Si(100)-(2×1), with one H on each dimer atom, etch step (*Si)2(*SiH)CH + H(g) → (*Si)2CH2 + *SiH• (H• breaking the C-Si dimer bond, from the C side; C in place of the reacting Si atom), 1.18 nm² cell by r2SCAN+rVV10 (remark: not checked against measurements) => E_rxn (product minus isolated reactants) -2.08 eV
α-cristobalite SiO₂(101) slab with 4.9 single Si–OH groups per square nanometer of surface, reaction O-AlCl2* + OH → O-AlCl(OH)* + Cl (ligand's substitution by a radical; following O-H* + AlCl3 → O-AlCl2* + HCl; the grafted Al is bonded to one O and one OH of the surface), 1.63 nm² supercell by HSE06-D3(BJ)//r2SCAN+rVV10 (remark: not checked against measurements) => reaction energy after byproduct desorption, relative to the separated reactants -0.52 eV, reaction energy ΔEr before product desorption, referenced to the separated reactants -0.90 eV, desorption energy of the gas-phase product 0.37 eV
clean (110) surface of tungsten, reaction C6H6N* + NH3 → aniline + NH2* at a full inhibitor layer of aniline (bound by aniline → C6H6N* + ½ H2; 2.0 per nm²), 1.48 nm² supercell by r2SCAN+rVV10 (remark: this method missed its lab check on layers' densities and losses; the reference surface relaxed to a lower form) => energy of the adsorbed products relative to the separated reactants -0.26 eV, net reaction energy with reactants and products at infinite separation 1.75 eV, desorption energy of the gaseous by-product 2.01 eV
m-ZrO₂(1̄11) (clean), reaction Hf(NMe2)3* → Hf(NMe2)2* + NMe2* (further dissociation; following Hf(NMe2)4 → Hf(NMe2)3* + NMe2*; the grafted Hf is bonded to three O of the surface), 1.33 nm² surface cell by rev-vdW-DF2//r2SCAN+rVV10 (remark: not checked against measurements) => E_rxn 1.28 eV
Co(CO)(a) → Co(a) + CO(a) on the CoAl(110) surface terminated by both Al and Co by rev-vdW-DF2 (remark: this method puts whole depositions too far uphill; the program warned about an electronic state) => energy change of the surface reaction, each species adsorbed on its own -0.53 eV
organosilicate glass (SiCOH) with two methyl groups to three Si (modelled as Si27C18O45H54), reaction Si-O + HBr → Si-Br + H-O of one molecule with one Si-O bond, at one 1.62 Å bond picked as typical, with the attacked Si bonded to 3 O and 1 C, and the leaving O to 2 Si at an angle of 150° to the bond by rev-vdW-DF2 on r2SCAN+rVV10 geometries (remark: the same calculation in r2SCAN+rVV10 missed its lab check on reaction energies; the glass is a bond-switching model) => energy of reaction from the separated gas molecule and glass, negative when energetically favored 0.64 eV
amorphous LaAlO3, reaction La-O + H2O → La-OH + H-O of one molecule with one La-O bond, at one 2.67 Å bond picked as typical, with the attacked La bonded to 7 O, and the leaving O to 1 Al and 3 La at angles of 100°, 102° and 103° to the bond by r2SCAN+rVV10 (remark: this method missed its lab check on reaction energies; a learned potential made the glass; other bonds change too; the search is unsure in glasses with a metal; the molecule falls apart with no barrier; includes a lasting rearrangement of the glass) => energy of reaction from the separated gas molecule and glass, negative when energetically favored -0.35 eV
the reaction TiI* → Ti* + I* on Si-terminated C49-TiSi2(021) (axes a < c < b) by RPBE//rev-vdW-DF2 (remark: this method puts whole depositions too far uphill) => energy change of the surface reaction, each species adsorbed on its own 0.71 eV
CH₂CHC(a) → CHCHC(a) + H(a) on TiN(100)-N/Ti by optB88-vdW//rev-vdW-DF2 (remark: not checked against measurements) => energy change of the surface reaction, each species adsorbed on its own 0.91 eV
bare Mo(110), reaction AlEt3 → AlEt2* + Et* (AlEt3 = triethylaluminium), 1.12 nm² cell by rev-vdW-DF2//r2SCAN+rVV10 (remark: not checked against measurements) => energy of the adsorbed products relative to the separated reactants -2.73 eV
elementary step MoNF* → MoN* + F* on β-Mo₂N(001) (Mo/N termination) by RPBE//rev-vdW-DF2 (remark: this method puts whole depositions too far uphill) => energy change of the surface reaction, each species adsorbed on its own 0.84 eV
CH₃C(O)CHCHCHCH* → CH₂C(O)CHCHCHCH* + H* on Rh(111) by RPBE//rev-vdW-DF2 (remark: not checked against measurements) => energy change of the surface reaction, each species adsorbed on its own -0.13 eV
the reaction CHCHCHCHC* + O* → CCHCHCHC* + OH* on Ru(10-11) by RPBE//rev-vdW-DF2 (remark: not checked against measurements) => energy change of the surface reaction, each species adsorbed on its own 0.27 eV
amidine formation on Ir(111) via Me-amd(ad) + N2H4(ad) → HMe-amd(ad) + NH2NH(ad), HMe-amd: N,N'-dimethylacetamidine, Me-amd: N,N'-dimethylacetamidinate by optB88-vdW//rev-vdW-DF2 (remark: not checked against measurements) => energy change of the surface reaction, each species adsorbed on its own -0.09 eV
CH₃N_ads → CH₂N_ads + H_ads on silicon-terminated NiSi₂(111) by r2SCAN+rVV10//rev-vdW-DF2 (remark: not checked against measurements) => energy change of the surface reaction, each species adsorbed on its own -0.27 eV
reaction Co(EtCp)* + H* → Co* + EtCpH* on Co(0001), EtCpH: 1-ethylcyclopentadiene by optB88-vdW//rev-vdW-DF2 (remark: this method puts whole depositions too far uphill) => energy change of the surface reaction, each species adsorbed on its own 0.90 eV
amorphous HfO2 with 6.7 OH per nm², reaction O-H* + HfCp(NMe2)3 → O-Hf(NMe2)3* + CpH (HfCp(NMe2)3 = (cyclopentadienyl)tris(dimethylamido)hafnium), 1.19 nm² cell by r2SCAN+rVV10 (remark: not checked against measurements; one patch of a glass that a learned potential made) => reaction energy including product desorption, relative to the separated reactants, with the surface annealed -0.73 eV
elementary step cyclo[C(CH₂CH₃)(SiCl₃)CHCHCHCH]* → C5H4Et* + SiCl₃* on IrSi(011) (Si termination, cell axes b < a < c) by RPBE//rev-vdW-DF2 (remark: not checked against measurements) => energy change of the surface reaction, each species adsorbed on its own -0.91 eV
Si₀.₅Ge₀.₅(100)-(2×1) with one F per dimer atom, etch step (*Ge)(*Si)SiF2 + F(g) → (*Si)SiF3 + *Ge• (F• breaking the Si-Ge back bond, from the Si side; once the site has reacted with 1 F2), Si centre initially coordinated by F at 1.59 and 1.59 Å, Si at 2.34 Å and Ge at 2.38 Å, 1.22 nm² supercell by HSE06-D3(BJ)//r2SCAN+rVV10 with a ωB97M-V cluster correction (remark: not checked against measurements; its electronic state is in doubt; one random arrangement of the alloy) => energy change from the separated reactants to the product -4.02 eV
ZrSiO₄ in the amorphous state, reaction Si-O + H2O → Si-OH + H-O of one molecule with one Si-O bond, at a representative 1.64 Å Si–O bond, with the attacked Si coordinated by 4 O, and the leaving O by 1 Si and 2 Zr at 113° and 132° to that bond by rev-vdW-DF2 on r2SCAN+rVV10 geometries (remark: the same calculation in r2SCAN+rVV10 missed its lab check on reaction energies; a learned potential made the glass; other bonds change too; the search is unsure in glasses with a metal) => energy of reaction from the separated gas molecule and glass, negative when energetically favored 0.23 eV
SiBr₂N(CH₃)₂* → N(CH₃)₂* + SiBr₂* on the Si-terminated ZrSi₂(021) surface (c < a < b) by r2SCAN+rVV10//rev-vdW-DF2 (remark: not checked against measurements) => energy change of the surface reaction, each species adsorbed on its own -0.64 eV
clean (111) surface of platinum, reaction Hacac → acac* + H* (by O-H scission; Hacac = acetylacetone (enol)), 1.07 nm² supercell by rev-vdW-DF2//r2SCAN+rVV10 (remark: not checked against measurements; its electronic state is in doubt) => energy of the adsorbed products relative to the separated reactants -0.58 eV
CH₂N(a) → HCN(a) + H(a) on Al₃Sc(111)-Al/Sc by RPBE//rev-vdW-DF2 (remark: not checked against measurements) => energy change of the surface reaction, each species adsorbed on its own 0.44 eV
reaction Al(C2H5)2(Cp)* → Al(C2H5)(Cp)* + C2H5* on Al-terminated γ-TiAl(110) by r2SCAN+rVV10//rev-vdW-DF2 (remark: this method puts whole depositions too far uphill; the slab's lower magnetic state isn't used) => energy change of the surface reaction, each species adsorbed on its own -0.18 eV
SiBr₂I₂_ads → SiBr₂I_ads + I_ads on silicon-terminated NbSi₂(101̄2) by r2SCAN+rVV10//rev-vdW-DF2 (remark: not checked against measurements) => energy change of the surface reaction, each species adsorbed on its own -1.69 eV
dissociation step CH₃NC(CH₂)NCH₃(a) → CH₃NCNCH₃(a) + CH₂(a) on the Si-terminated CoSi₂(111) slab with extra Si preadsorbed at an areal density of 16.1 nm⁻², surface cell area 1.12 nm² by RPBE//rev-vdW-DF2 (remark: not checked against measurements) => energy change of the surface reaction, each species adsorbed on its own 0.81 eV
In₂O₃ in the amorphous state, reaction In-O + HF → In-F + H-O of one molecule with one In-O bond, site: one bond selected for low TS energy, length: 2.24 Å, attacked In neighbours: 5 O, leaving O neighbours: 4 In, angles to the bond at O: 97°, 101°, 135° by r2SCAN+rVV10 (remark: this method missed its lab check on reaction energies; a learned potential made the glass; other bonds change too; the search is unsure in glasses with a metal; the molecule falls apart with no barrier) => energy of reaction from the separated gas molecule and glass, negative when energetically favored -0.79 eV
amorphous SiN:H network in which H makes up 20% of the atoms (Si₄₄N₆₂H₂₆ cell), reaction Si-H + H2O → Si-OH + H2 of one molecule with one Si-H bond, at one Si–H bond of length 1.49 Å chosen for a low saddle-point energy, with nearest neighbours 1 H and 3 N for the attacked atom and 1 Si for the leaving atom by PBE0-D3(BJ) on r2SCAN+rVV10 geometries (remark: the same calculation in r2SCAN+rVV10 missed its lab check on reaction energies; the glass is a bond-switching model) => E_products − E_reactants (free molecule and empty glass as reactants, byproduct removed to the gas phase) -1.24 eV
a-Al₂O₃ (7.2 OH/nm²), reaction [C2H5O]* + MoCl5 → Cl* + [C2H5O]MoCl4 at a full inhibitor layer of ethanol (bound by EtOH + OH* → C2H5O* + H2O; 5.4 per nm²), 1.11 nm² supercell by r2SCAN+rVV10 (remark: not checked against measurements; in the adsorbed product the ligand only bridges to the surface; one patch of a glass that a learned potential made; the slab has a lower form) => energy of the adsorbed products relative to the separated reactants -1.78 eV
SiClI₃(a) → SiI₃(a) + Cl(a) on CoSi(100)-Co/Si by r2SCAN+rVV10//rev-vdW-DF2 (remark: not checked against measurements; an adsorbate has partly split; the slab's lower magnetic state isn't used) => energy change of the surface reaction, each species adsorbed on its own -0.20 eV
the reaction H2* → 2 H* on Si-terminated tetragonal MoSi2(112) precovered with 3.2 CH per nm², 1.24 nm² cell by RPBE//rev-vdW-DF2 (remark: not checked against measurements) => energy change of the surface reaction, each species adsorbed on its own -1.25 eV
a-Si₃N₄ with 4.3 NH₂/nm² and 4.3 NH/nm², reaction [C6H4N3]* + Hf(NMe2)4 → NMe2* + [C6H4N3]Hf(NMe2)3 (Hf(NMe2)4 = tetrakis(dimethylamido)hafnium) at a full inhibitor layer of benzotriazole (bound by benzotriazole + NH2* → C6H4N3* + NH3; 3.4 per nm²), less one molecule per cell,, 1.16 nm² supercell by ωB97M-V//r2SCAN+rVV10 (remark: not checked against measurements; its edge-sharing tetrahedra may be unusually reactive; one patch of a glass that a learned potential made; the slab has a lower form) => energy of the adsorbed products relative to the separated reactants -1.85 eV, net reaction energy with reactants and products at infinite separation -0.80 eV